UMn4P2 (P42/mnm) by MS-PBEl -> density of states within about 0.4 eV of the Fermi level 1.382 states/eV per atom
Ni4PdSc5 (110) (P4/mmm, no. 123), slab thickness = 6.7 Å by SevenNet-0 (machine-learned potential) -> surface energy 1.13 J/m²
NiW2P3 (100) (C2/m, no. 12), slab thickness = 12.1 Å by r2SCAN+SOC -> density of states within about 0.2 eV of the Fermi level 0.540 states/eV per atom
WSeTe (Pmmn), neutral Se vacancy, 24-atom cell, from the pure elements by vdW-DF3-opt2 (remark: doubtful: it includes the strain energy of another functional's geometry) -> defect formation energy 3.10 eV
Mo3Ta (P-1, no. 2), niobium incorporated on the molybdenum sublattice (site 3 of 4), substitution level 1/24 by DFT-HSE06 -> density of states within about 0.4 eV of the Fermi level 0.393 states/eV per atom
In2LaCsBr6 (R3, no. 146), neutral lanthanum-on-indium antisite defect (site 1 of 2), 40-atom simulation cell, with respect to the elemental phases by optPBE-vdW (remark: doubtful: it includes the strain energy of another functional's geometry) -> defect formation energy -0.58 eV
Pd2ZrLa (110) (P4/mmm, no. 123), slab thickness = 4.7 Å by DFT-r2SCAN -> mean distance to the nearest neighbour 2.730 Å, distance between the film's outermost nuclei 2.829 Å, shortest distance between two atoms 2.597 Å
Fe7Ga3 (P-1) by BEEF-vdW -> density of states within about 0.4 eV of the Fermi level 0.668 states/eV per atom, spin polarisation near the Fermi level -40.84 %, largest spin moment on one atom 2.332 μB
Ti5C3Si2 (R-3m, no. 166), tantalum incorporated on the titanium sublattice (site 1 of 3), substitution level 1/20 by mBEEF -> density of states within about 0.4 eV of the Fermi level 0.340 states/eV per atom
MgYPd2 (P4/mmm), Sn substituting for Mg, 1 in 8 by r2SCAN+SOC -> density of states within about 0.4 eV of the Fermi level 0.406 states/eV per atom
Co2ZrAs2 (100) (P4/nmm, no. 129), slab thickness = 7.9 Å by MS0 (remark: doubtful: it includes the strain energy of another functional's geometry) -> surface energy 1.18 J/m²
Ti2HfSiO8 (P2, no. 3), neutral missing oxygen atom (next to 1 Si and 2 Ti), 24-atom simulation cell, with respect to the elemental phases by DFT-r2SCAN -> defect formation energy 6.03 eV
CuAuCa2 (P4/mmm, no. 123), neutral missing calcium atom, simulation box of 32 atoms by DFT-r2SCAN -> density of states within about 0.4 eV of the Fermi level 0.609 states/eV per atom
Al2In6P7Sb (R3m, no. 160), tin incorporated on the indium sublattice (site 2 of 6), substitution level 1/18 by DFT-PBEsol (remark: doubtful) -> net spin moment of the cell 0.108 μB, largest spin moment on one atom 0.014 μB
Pd4RbK7S4Se4 (P1, no. 1) by DFT-r2SCAN -> mean distance from K to its 11 nearest neighbours 3.460 Å
Pd3ScMg2 (P4/mmm, no. 123), neutral missing palladium atom (next to 8 Mg and 6 Pd), simulation box of 48 atoms by DFT-HSE06 -> density of states within about 0.4 eV of the Fermi level 0.361 states/eV per atom
SnRhU (P-62m, no. 189), neutral missing rhodium atom (next to 3 Sn and 6 U), 27-atom simulation cell, with respect to the elemental phases by PBEsol+D3(BJ)-ATM (remark: doubtful: it includes the strain energy of another functional's geometry) -> defect formation energy 2.59 eV
AgAu2 (Pnma, no. 62) by OFR2 (remark: doubtful: it includes the strain energy of another functional's geometry) -> energy of formation -0.06 eV per atom
CoTi3 (Cmcm, no. 63) by GAM -> density of states within about 0.4 eV of the Fermi level 1.391 states/eV per atom
In2BP2As (Cm, no. 8) by DFT-r2SCAN -> calculated band gap 0.29 eV
Rh3HfGe2 (P63/mmc, no. 194), tantalum incorporated on the hafnium sublattice, substitution level 1/6 by HISS -> density of states within about 0.4 eV of the Fermi level 0.190 states/eV per atom
TaZr5Ge4 (P4/m, no. 83) by SevenNet-l3i5 (machine-learned potential) -> energy of formation -0.77 eV per atom
LuVO4, (001) film, about 8 Å thick (on the ordered crystal's own axes), with S for the outermost O by DFT-r2SCAN -> ionization potential 6.88 eV
WRhPtNi (I-4m2), Zn substituting for Pt, 1 in 8 by DFT-r2SCAN -> density of states within about 0.4 eV of the Fermi level 0.652 states/eV per atom
Cd3Mg2S5 (R3m, no. 160), neutral missing sulfur atom (site 4 of 5), 30-atom simulation cell, with respect to the elemental phases by DFT-r2SCAN -> defect formation energy 3.38 eV
AlFe2 (001) (I41/amd, no. 141), slab thickness = 16.7 Å by DFT-r2SCAN -> density of states within about 0.2 eV of the Fermi level 0.528 states/eV per atom, spin polarisation near the Fermi level -28.66 %, largest spin moment on one atom 2.788 μB
Al5In2P3Sb4 (Cm, no. 8), neutral missing aluminum atom (site 5 of 5), 42-atom simulation cell, with respect to the elemental phases by PET-OMat-S (machine-learned potential) -> defect formation energy 2.04 eV
In4PAs3 (100) (Pmn21, no. 31), slab thickness = 6.4 Å by DFT-HSE06 -> calculated smallest direct gap 1.081 eV
FeB-type ZrGe (110), slab thickness = 5.1 Å by BEEF-vdW -> calculated band gap 0.00 eV [experiment: bulk ZrGe (Pnma): band gap = 0 eV (metallic, no gap)]
ZnCrZr2 (P4/mmm, no. 123) by DFT-HSE06 (remark: doubtful: it includes the strain energy of another functional's geometry) -> energy of formation 0.19 eV per atom
Nb2TiSiGe5 (C2, no. 5) by DFT-PBEsol -> density of states within about 0.4 eV of the Fermi level 0.317 states/eV per atom, shear modulus (Hill average) 120.1 GPa, Young's modulus (Hill average) 285.9 GPa, highest zone-centre vibration of the computed cell 345.8 cm⁻¹, energy of mixing from TiNb2Ge6 and TiNb2Si6 in the C222 structure 10.22 meV/atom, Poisson's ratio (Hill average) 0.190
Sn4Pb2SSe5 (P1, no. 1), bismuth incorporated on the selenium sublattice (site 3 of 5), substitution level 1/10 by DFT-PBEsol -> substitution energy 1.67 eV